Calculated properties

Calculations on the hafnium tin oxide HfSn3O8 (space group P-4m2) (-1% uniaxial deformation along [001]) with DD-r²SCANH yield a calculated Eg (direct) of 5.540 eV.